First-principles data

r²SCAN+rVV10 gives the reaction O-Nb(OEt)4* + H2O → O-Nb(OH)(OEt)3* + EtOH (co-reactant's ligand exchange; following O-H* + Nb(OEt)5 → O-Nb(OEt)4* + EtOH; the grafted Nb is bonded to one O and one OH of the surface) on α-cristobalite SiO2(101) surface with 4.9 single silanol groups/nm² (cell area 1.63 nm²) a TS bond length of the new Nb-O bond of 2.29 Å, a H-O distance at the transition state (a bond that the reaction forms, shorter of two) of 1.19 Å, a H-O distance at the transition state (a bond that the reaction forms, longer of two) of 1.44 Å, a transition-state O-H bond length, shorter of the two bonds broken of 1.05 Å, a transition-state O-H bond length, longer of the two bonds broken of 1.22 Å and a saddle-point distance R(Nb···O) of the bond broken in the reaction of 2.19 Å.
r²SCAN+rVV10 predicts that one Cl2 molecule in organosilicate glass (SiCOH) with one methyl group to each Si (modelled as Si22C22O33H66) (at one cell's lowest site, centred 2.24 Å from the nearest atom of the undisturbed glass, closest contact Cl to O 2.68 Å, at rest) (remark: the glass is a bond-switching model; for the intact gas, which may also react with the glass) has a molecular Bader charge of -0.05 e, an intramolecular bond length of 2.000 Å, a maximum atomic displacement of the glass of 1.24 Å and a glass deformation energy E_def of 0.20 eV.
r²SCAN-D4/SMD//B3LYP-D4 predicts that H3PO4-facilitated splitting of the BF2-OSi(OH)3 cluster (borosilicate glass model) at its B-O linkage by a water molecule in aqueous medium (extra explicit waters: 3, etchant: 1 M, mechanism: associative) (remark: this method missed its lab check; a deeper minimum may come first, from which it would be higher) has an activation free energy at 25 °C (largest rise from the reactants or any earlier minimum) of 45.3 kJ/mol and a lg(k/s⁻¹) per bond from Eyring theory at 25 °C and c(etchant) = 1 mol/L of 4.9.
DD-r²SCAN gives P incorporated on the O sublattice (P_O) in monoclinic Ga2O3 (O site, CN = 3 (Ga), d_avg = 1.91 Å, M = 0 μB (q = +3), 1 μB (q = +2), metastable at q = +3) (remark: it has rearranged away from the named sites; a lower electronic state was found; one charge is never the lowest (negative U); such values missed their lab check) a vertical photoionization energy for electron emission from charge state +2 of 4.68 eV.
r²SCAN+rVV10 gives the ligand transfer F* + TiCl4 → Cl* + TiFCl3, which hands Cl to a top Y atom (originally bonded to 8 F) on YF3(010) (1.66 nm² cell) a length of the newly formed Cl-Y bond in the product of 2.73 Å.
HSE06 on r²SCAN geometries predicts that Fd-3m diamond containing 1.4×10²¹ cm⁻³ of substitutional Te (0.781% of all C sites) (ordered neutral dopants, r2SCAN lattice parameters of the pristine host, site symmetry 3m, spin-orbit coupling neglected) (remark: not checked against measurements) has a computed E_g (undoped host) of 5.295 eV.
HSE gives an interstitial vanadium atom in diamond-cubic Ge (at the measured lattice, charge +1, spin 2, about Td symmetry, nucleus: Ge with 4 Ge at 2.45 Å, 6.33 Å from the atom with the most spin, mean of 24 alike) (remark: a mean over unlike nuclei or directions) a Voronoi spin population of the atom of 0.003 electrons and a PAW-sphere p spin population of the atom of 0.001 electrons.
r²SCAN+rVV10 gives the band of the bend of SiH bonded to three Si (2 modes per cell) at the reacting site before the step Si-H* + BCl3 → Si-BCl2* + HCl on H-saturated Si(100)-2×1 (two H per dimer, one on each Si) (1.2 nm² surface cell) (remark: not checked against measurements) an IR intensity per cell with the field normal to the surface of 0.2 km/mol.
r²SCAN-D4//ωB97X-D3(BJ) predicts that the gas-phase ion-pair formation e⁻ + LaH(NEtMe)2 → LaH(NEtMe)⁺ (rearranged) + NEtMe⁻ + e⁻ (remark: not checked against measurements) has a thermodynamic threshold energy at 0 K of 7.77 eV.
PBEsol on HSE06 geometries predicts that the Si-Nb pair (Si_Hf–Nb_Hf) in monoclinic HfO2 (defect charge -2, electron spin 1/2, point symmetry ~C1) (remark: may be spin-contaminated) has a N↑ − N↓ summed over all Hf atoms of 0.09 electrons, a N↑ − N↓ summed over all Nb atoms of 1.32 electrons, a N↑ − N↓ summed over all O atoms of 0.12 electrons and a N↑ − N↓ summed over all Si atoms of -0.52 electrons.
HSE predicts that Li on Ga's site next to Si on Ga's site in wurtzite GaN (space group P63mc) (charge 0, spin 1/2, about Cs symmetry, nucleus: Ga with 4 N at 1.95 Å, 4.37 Å from the atom with the most spin, mean of 2 alike) (remark: the isotropic part lacks core polarization) has a smallest-magnitude principal value of the ⁶⁹Ga hyperfine tensor of -5.21 MHz, a middle principal value of A(⁶⁹Ga) by magnitude of -7.49 MHz and a principal value of A(⁶⁹Ga) with the greatest magnitude of -7.81 MHz.
HSE06 (partly with r²SCAN force constants) + T-matrix and Boltzmann transport predicts that C incorporated on the O sublattice (C_O) in zincite (ZnO) (net charge +3 e, 1 unpaired e⁻, C relaxed off-site as in an interstitial-vacancy complex, free-carrier scattering not included, orientation-averaged) (remark: the same calculation in r2SCAN missed its lab check on dopants that give free carriers; the defect's scattering is probably a little low; leaves out scattering by the defect's spin or reorientation; rough, as an atom is too loosely held to be harmonic) has a defect density required to reduce the lattice thermal conductivity by 10% at room temperature of 1.6e+18 cm^-3 and a defect density required to reduce the lattice thermal conductivity by 50% at room temperature of 2.4e+19 cm^-3.
binary-encounter-Bethe (BEB) theory on G0W0 levels//ωB97X-D3(BJ) predicts that gaseous MoCpH (name: (cyclopentadienyl)hydridomolybdenum) (remark: not checked against measurements; a ground state's spin is unsure) has a total ionization cross section at an incident electron energy of 8 eV of 0.473 Å², a total ionization cross section at an incident electron energy of 10 eV of 1.54 Å², a total ionization cross section at an incident electron energy of 12 eV of 3.23 Å², a total ionization cross section at an incident electron energy of 15 eV of 5.73 Å², a total ionization cross section at an incident electron energy of 20 eV of 9.81 Å² and a total ionization cross section at an incident electron energy of 30 eV of 15.2 Å².
r²SCAN+rVV10 predicts that wurtzite-structure ZnO with 8.33% of its cation sites occupied by Mn (zero stress, one Zn44Mn4O48 SQS supercell, best unconstrained minimum-energy path found for switching 48 f.u.) (remark: not checked against measurements; a structure has almost no gap, so the k-mesh may be too coarse) has an activation barrier for ferroelectric switching of 65.3 meV per formula unit.
HSE gives the Cu-La pair (Cu_i–La_Al) in α-Al2O3 (space group #167) (charge +3, spin 1, about C1 symmetry, nucleus: O with 1 Cu at 1.91 Å and 4 Al at 1.95 to 2.11 Å, 1.91 Å from the atom with the most spin) an isotropic part of the ¹⁷O hyperfine tensor of -19.0 MHz, an A_dip(¹⁷O) (A∥ = A_iso + 2A_dip) of -15.7 MHz, a ¹⁷O NQCC of -3.71 MHz, a quadrupolar asymmetry parameter η_Q of 0.81, a Voronoi spin population of the atom of 0.167 electrons and a spin-up minus spin-down s occupation in the atom's PAW sphere of 0.006 electrons.
HSE predicts that Sb incorporated on the Zn sublattice (Sb_Zn) in cubic MgZn7Se8 (space group #216) (alloy with ordered site occupancy, 4b crystallographic site with 4 adjacent selenium atoms, 2.47 Å away on average) has a nearest-neighbor Sb-Zn distance (charge state -1) of 2.62 Å and a distance of the Sb atom from the lattice site, charge -1 of 0.78 Å.
r²SCAN+rVV10 predicts that a shorted capacitor of polar (Pca21) Hf0.5Zr0.5O2 (001) between Mo(110) electrodes (8 cation planes thick, ordered alloy, bcc Mo strained to fit the film, abrupt single-domain model, polarization counted from cubic fluorite, with Sc in place of all the outermost cations and 1/2 O removed for each outermost cation at its top interface, polarized toward the top interface, at the interface that the polarization points away from) (remark: not checked against measurements; the film became distorted at an interface) has an interplanar distance from the film's interfacial cation layer to the nearest electrode plane of 2.76 Å, a buckling of the first electrode layer of 0.28 Å, an areal Bader charge density of the nearer half of the electrode of 2.93 e/nm², an average Bader charge of the film's outermost O atoms of -1.25 e and a maximum O–cation rumpling at the film's termination (positive for O outward) of 1.46 Å.
rev-vdW-DF2//r²SCAN+rVV10 predicts that Ru(EtCp)2 adsorbed on fluorinated bixbyite Y2O3(111), with 3.1 bridging F per nm² (0.52 intact molecules per nm²) (remark: not checked against measurements) has a ΔE_ads (negative means binding) of -1.10 eV.
RPBE//rev-vdW-DF2 gives SiH2Cl2/CoSi2(111) (Si-terminated) with 4.0 Cp/nm² preadsorbed (supercell area of 1.49 nm²) (remark: the same calculation in rev-vdW-DF2 missed its lab check on clean surfaces; the layer has a lower arrangement that the search missed) a binding energy to the surface (negative if bound) of 0.22 eV.
optB88-vdW//rev-vdW-DF2 gives CHCHCH* → C2H2* + CH* on Co(0001) (remark: the same calculation in rev-vdW-DF2 missed its lab check; the saddle has no imaginary mode on a rigid slab; DFT didn't follow the whole path) a reaction barrier measured from the adsorbed reactant of 0.70 eV.
RPBE predicts that Zr diffusion along the coincidence interface of Cu(111) with β-Si3N4(0001) (9:1 surface unit cells, twist angle 0°, in-plane strain in Si3N4 of -0.3% and -0.3%) (remark: the same calculation in r2SCAN missed its lab check; an idealized interface) has an energy penalty for substitutional occupancy by Zr relative to its most stable state there of 0.17 eV and a relative stability of the Zr interstitial/interstitialcy (energy above the lowest-energy Zr state there) of 0.35 eV.
r²SCAN+rVV10 predicts that wurtzite Al0.75Sc0.25N alloyed with Ca and Si at 2.08% and 2.08% of the cation sites, respectively (zero stress, one Al34Sc12SiCaN48 SQS supercell, best unconstrained minimum-energy path found for switching 48 f.u.) (remark: not checked against measurements) has an activation barrier for ferroelectric switching of 73.6 meV per formula unit.
r²SCAN predicts that CaO (space group Fm-3m) (in tension along [111], other stresses relaxed) (remark: past the first instability in r2SCAN) has a lowest vibrational frequency of a small supercell strained 20% in tension (rigid translations removed, imaginary shown as negative) of -3.02 THz, a lowest vibrational frequency of a small supercell strained 22.5% in tension (rigid translations removed, imaginary shown as negative) of -4.56 THz and a lowest vibrational frequency of a small supercell strained 35% in tension (rigid translations removed, imaginary shown as negative) of -8.70 THz.
r²SCAN+rVV10 gives BN (space group P63/mmc) (layered hexagonal structure, in tension along [10-10], other stresses relaxed) a transverse strain ε_⊥ orthogonal to [-12-10] and the load under an applied tensile strain of 15% of -2.2 %, a transverse strain ε_⊥ orthogonal to [-12-10] and the load under an applied tensile strain of 17.5% of -1.9 %, a transverse strain ε_⊥ orthogonal to [-12-10] and the load under an applied tensile strain of 20% of -2.2 % and a transverse strain ε_⊥ orthogonal to [-12-10] and the load under an applied tensile strain of 22.5% of -3.0 %.